| formula | space group | functional | result |
|---|---|---|---|
| Al8Ir16HfSc7 | Fm-3m | first-order quasi-harmonic phonons in HSE06 (with r²SCAN's k-mesh correction) | volume at 300 K with vibrations by HSE06 14.99 Å³ per atom; share of the positive part of the expansion at 300 K that modes with a negative Grüneisen parameter cancel, by HSE06 0.00 % |
| CuBaSbH | P4/nmm | r²SCAN+rVV10 | density 6.12 g/cm³; energy above competing phases 50 meV/atom; cohesive energy 3.45 eV/atom; states at Fermi level 0.38 per eV per atom |
| SiPCl | P3m1 | Meep, on r²SCAN with the gap of HSE06 | wire-grid extinction ratio at 193 nm 29.9 dB; wire-grid transmittance at 193 nm 27 % |
| Sc3S4 | Cmmm | DFT-PBEsol | volume 19.2 Å³ per atom |
| MnV5Cl12 | C2/m | r²SCAN+U+rVV10 | shear modulus 14 GPa; Young's modulus 36 GPa |
| PoSe3 (130) surface | Cmcm | r²SCAN+rVV10 | surface energy 0.29 J/m² |
| Pt2B | R-3m | rev-vdW-DF2 | energy of formation -0.20 eV per atom |
| WCaN2 | P2_1/m | DFT (r2SCAN) | shear modulus 103 GPa; Young's modulus 267 GPa |
| MgCa3O (211) surface | Pm-3m | DFT (r2SCAN) | work function 2.80 eV |
| Ru3FeSi6 | Pbcn | DFT (r2SCAN) | net moment 0.00 μB per atom |
| yttrium antimonide (YSb) | F-43m | r²SCAN+rVV10 | shear modulus 4 GPa; Young's modulus 12 GPa |
| Na3LiPd2C8 | Pm | hybrid DFT (HSE06) | volume 15.1 Å³ per atom |